Computed values

## α-cristobalite SiO$_{2}$(101) surface with 4.9 single silanol groups per nm², band of the rock of CH3 bonded to Si (the highest in wavenumber of 3 such; 3 modes per cell) at the reacting site before the step O-SiMe3* + Si2Cl6 → O-Si(SiCl3)Cl2* + SiMe3Cl (earlier: SiMe3(NMe2) binds at O-H and loses NMe2 as HNMe2; SiCl3 = trichlorosilyl), cell area 1.6 nm²
r2SCAN+rVV10 results
remark: not checked against measurements
infrared intensity (per cell, field normal to the surface): 23 km/mol